DFT results

| crystal | case | theory | remark | result |
|---|---|---|---|---|
| Si0.5Ge0.5(100), with OH on each dimer's Si and H on its Ge, on alternate sides of the row | etch step (*Ge)(*GeH)(*Si)Si(OH) + HBr(g) → (*Ge)(*GeH)(*Si)SiBr + H2O(g) (HBr replacing OH), at the Si that starts bonded to O at 1.66, Si at 2.36, Ge at 2.40 and Ge at 2.47 Å, whose 1.66 Å bond breaks, 1.22 nm² cell | HSE06-D3(BJ)//r2SCAN+rVV10 | not checked against measurements; one random arrangement of the alloy | reactant adsorption energy (negative if bound) -0.49 eV; reaction energy from separated reactants to separated products -0.45 eV; ΔE (separated reactants → adsorbed products) -0.81 eV; E_des of the gaseous product 0.36 eV |
| otherwise hydrogen-covered silicon (001)-(2×1) surface | reaction Si3H8(g) → SiH(SiH3)2* + H* (dissociative adsorption) at the two atoms of one dimer (bare Si and bare Si), surface supercell of 2.36 nm² | RPBE//r2SCAN+rVV10 | not checked against measurements | adsorption energy before reaction (negative if bound) 0.19 eV; ΔE_rxn from the separated reactants to the product -1.70 eV |
| bare amorphous HfO2 | etch step CF3I(g) → CF3 (on 1 Hf and 1 O) + I (on 1 Hf) (CF3I breaking its C-I bond), 1.19 nm² cell | ωB97M-V//r2SCAN+rVV10 | not checked against measurements; one patch of a glass that a learned potential made | adsorption energy before reaction (negative if bound) -0.92 eV; ΔE from the separated reactants to the product -2.29 eV |
| bare (010) surface of β-Ga₂O₃ | ligand transfer O* + SOCl2 → O-SOCl* + Cl*, which hands Cl to a top Ga atom (originally bonded to 3 O), cell area 1.37 nm² | r2SCAN+rVV10 | not checked against measurements; the surface is metastable, as it has a lower form | adsorption energy before reaction (negative if bound) -1.35 eV; ΔE from the separated reactants to the product -3.16 eV; E_rxn at the lowest-energy site found, separated reactants → product -3.63 eV |
| (0001) surface of β-Si₃N₄ covered by 6.0 NH₂ and 6.0 NH per nm² | reaction N-SiH2Cl* + NH3 → N-SiH2(NH2)* + HCl (co-reactant's ligand exchange; following N-H* + SiH2Cl2 → N-SiH2Cl* + HCl; the grafted Si is bonded to one NH of the surface), surface supercell of 1.50 nm² | r2SCAN+rVV10 | not checked against measurements | adsorption energy before reaction (negative if bound) -0.32 eV; reaction energy from separated reactants to separated products 0.61 eV; ΔE_rxn from the separated reactants to the adsorbed products, prior to desorption -0.02 eV; ΔE_des of the gaseous product 0.63 eV |
| bare Si(001)-2×1 surface with one Sb atom buried just below the reaction site | reaction Si2H6(g) → Si2H5* + H* (dissociative adsorption) at the two atoms of one dimer (bare Si and bare Si), surface supercell of 2.36 nm² | rev-vdW-DF2//r2SCAN+rVV10 | not checked against measurements; its electronic state is in doubt | adsorption energy before reaction (negative if bound) -0.57 eV |
| AlN(101̄0) with NH₂ and H coadsorbed on all surface Al and N sites, respectively (one per site) | reaction N-AlMe(OiPr)* + N → N-Al(OiPr)(CH2)* + NH (hydrogen abstraction by a radical; following N-H* + AlMe2(OiPr) → N-AlMe(OiPr)* + CH4; the grafted Al is bonded to one N and one NH2 of the surface), simulation cell of area 0.93 nm² | RPBE//r2SCAN+rVV10 | not checked against measurements; no other adsorption site was searched | reactant adsorption energy (negative if bound) 0.04 eV |
| amorphous SiO2 with 4.1 OH per nm² | etch step (*O)Si(OH)3 + H2O(g) → *OH + Si(OH)4(g) (H2O breaking the last Si-O back bond; once the site has reacted with 2 H2O), at the Si that starts bonded to O at 1.62, O at 1.63, O at 1.63 and O at 1.63 Å, whose 1.63 Å bond breaks, 1.45 nm² cell | HSE06-D3(BJ)//r2SCAN+rVV10 with a CCSD(T) cluster correction | not checked against measurements; one patch of a glass that a learned potential made; one site of one small amorphous model; the surface is metastable, as it has a lower form | reactant adsorption energy (negative if bound) -0.62 eV; reaction energy from separated reactants to separated products 0.82 eV; ΔE (separated reactants → adsorbed products) 0.07 eV; E_des of the gaseous product 0.75 eV |
| hydroxyl-covered α-Al₂O₃(0001) surface bearing 15.3 bridging OH groups nm⁻² | reaction O-H* + AlEt3 → O-AlEt2* + C2H6 (first ligand exchange), surface supercell of 1.37 nm² | ωB97M-V//r2SCAN+rVV10 | not checked against measurements | adsorption energy before reaction (negative if bound) -1.85 eV; reaction energy from separated reactants to separated products -2.36 eV; overall reaction energy at the best site found, separated reactants to separated products -2.78 eV; ΔE_rxn from the separated reactants to the adsorbed products, prior to desorption -2.69 eV; ΔE_des of the gaseous product 0.33 eV |
| otherwise hydrogen-terminated 4H-SiC(0001) surface with steps one bilayer high | reaction BH3(g) → BH2* + H* (dissociative adsorption; BH2 goes to the C atom and H to the Si atom) at an atom of a step's edge and a top atom bonded to it (bare C and bare Si), surface supercell of 2.62 nm² | rev-vdW-DF2//r2SCAN+rVV10 | not checked against measurements; the adsorbed state is at another site | adsorption energy before reaction (negative if bound) -1.10 eV |
| bare W(110) | reaction aniline → NHPh* + H* (dissociative adsorption), 1.13 nm² cell | rev-vdW-DF2//r2SCAN+rVV10 | not checked against measurements | adsorption energy before reaction (negative if bound) -3.20 eV; ΔE_rxn from the separated reactants to the product -3.30 eV; energy of reaction from isolated reactants to product, at the best site identified -3.72 eV |
| clean GaN(000-1)-2×2 with Ga adatoms | reaction GaCl3(g) → GaCl2* + Cl* (dissociative adsorption; GaCl2 goes to the N rest atom and Cl to the Ga adatom) at an adatom and the nearest rest atom (bare Ga and bare N), 1.05 nm² cell | RPBE//r2SCAN+rVV10 | not checked against measurements | adsorption energy before reaction (negative if bound) -2.86 eV; ΔE_rxn from the separated reactants to the product -3.17 eV |